DFT results

formula  space group  method  mixing energy relative to ZnSe and CdSe in the P6222 structure [meV/atom]
Cd$_{5}$ZnSe$_{6}$  C2, no. 5  r²SCAN  6.250